Calculated properties

According to DFT-r2SCAN, an In atom (bonded to 5 O; to 6 O without the defect; 2.64 Å from the defect) at an O vacancy (charge 0; the missing O was bonded to 2 In, 1 Ga and 1 Zn; nearest metals Ga at 2.0 Å, Zn at 2.5 Å, In at 2.6 Å, In at 2.9 Å and Zn at 3.3 Å) in amorphous InGaZnO4 of low density (4.75 g/cm³) (remark: not checked against measurements; a learned potential made the glass; with the core hole its sign may differ) has an initial-state indium 1s core-electron binding energy minus its mean value in the film without defects of 0.04 eV and an initial-state contribution to the In 1s binding energy shift, referenced to the same atom with no defect present of 0.22 eV.